| crystal | case | theory | remark | core-level C 1s binding energy (from the vacuum level of the adsorbate-free surface, calibrated to one measured line) [eV] |
|---|---|---|---|---|
| (-111) face of monoclinic-phase HfO2 hydroxylated to 2.3 terminal and 2.3 bridging OH nm⁻² with 2.3 coadsorbed H2O nm⁻² | C atom (in C9H17N2Zr; bonded to H, 2 C and Zr; one of 5 alike) of the adsorbed product of the step O-H* + ZrCp(NMe2)3 → O-Zr(C5H5)(NMe2)2* + HNMe2, coverage 0.76 per nm² | r2SCAN ΔSCF on r2SCAN+rVV10 geometries | its lab check passed, but had no case like this; the product may have lower forms | 289.33 |
| amorphous SiO2 with 2.1 OSiMe3 and 2.1 OH per nm² | surface C atom (bonded to 3 H, and to B of the adsorbate; 0.3 Å below the adsorbate-free surface's top heavy atom) beside reacted BCl3 (split into CH3BCl2 (with CH3 from the slab, with no bond to the surface) and Cl (on Si)), coverage 0.69 per nm² | r2SCAN ΔSCF on r2SCAN+rVV10 geometries | its lab check passed, but had no case like this; one small patch, and a learned potential made the glass; the surface is metastable, as it has a lower form; other products may be lower | 289.39 |